Calculated properties

| formula | space group | method | remark | formation energy [eV/atom] |
|---|---|---|---|---|
| Sr2AlGeAs | P21/m | DFT-PBEsol | - | -0.69 |
| Nb₂Cr₃C₂ (niobium chromium carbide) | #12 | PET-OMat-S (machine-learned potential) | - | -0.20 |
| V-Pt compound VPt₈ | #139 | PET-OMat-S (machine-learned potential) | - | -0.28 |
| Nb-W-Mo compound Nb₂W₃Mo₄ | #164 | DFT-r2SCAN | - | -0.10 |
| La-Y-Hf compound LaY₃Hf₃ | #38 | MS0 | - | 0.16 |
| Pt3Ag5 | Cmmm | SevenNet-l3i5 (machine-learned potential) | - | 0.02 |
| Ba2Ag4Sn2SeS5Te2 | P1 | DFT-r2SCAN | doubtful: it includes the strain energy of another functional's geometry | -0.82 |
| ZrNbN₂ (zirconium niobium nitride) | #186 | PET-OMAD-S (machine-learned potential) | - | -1.49 |
| SbVO₄ | #88 | DFT (LDA) | - | -2.21 |
| Ge₂Sn₃SiC₆ | #1 | DFT-HSE06 | doubtful: it includes the strain energy of another functional's geometry | 0.80 |
| Cd2STe | I-42d | DFT-PBEsol | - | -0.48 |
| HgSn₃SbAs | #11 | DFT-HSE06 | doubtful: it includes the strain energy of another functional's geometry | 0.07 |
| Nb-Ru-Rh-Al compound NbRuRhAl | #99 | vdW-DF3-opt2 | doubtful: it includes the strain energy of another functional's geometry | -0.62 |
| SrTaNO₂ | #108 | DFT-HSE06 | - | -2.50 |
| PtAu3 | Pmmm | r2SCAN-L | doubtful: it includes the strain energy of another functional's geometry | 0.03 |
| InZr₅N₄ (indium zirconium nitride) | #12 | PET-MAD-S 1.6 (machine-learned potential) | - | -1.07 |
| MgPb3S2SeTe | I4mm | DFT-HSE06 | doubtful: it includes the strain energy of another functional's geometry | -0.66 |
| In5P4As | I-4 | PET-OMat-S (machine-learned potential) | - | -0.23 |
| YbAuIn2 | Cmcm | DFT-HSE06 | - | -0.57 |
| Ru₆Pt₄CuNiAl₄ | #139 | PET-OMat-S (machine-learned potential) | - | -0.19 |
| Sr-Ca-Al compound Sr₄CaAl₉ | #166 | DFT-PBEsol | - | -0.26 |
| Ti4PtZn | P4/mmm | DFT (LDA) | doubtful: it includes the strain energy of another functional's geometry | -0.43 |
| Y-Sc-Pd-In compound YSc₂Pd₄In | #166 | DFT-r2SCAN | - | -0.87 |
| Mg2Sc2Cu | I4/mmm | DFT-HSE06 | doubtful: it includes the strain energy of another functional's geometry | -0.15 |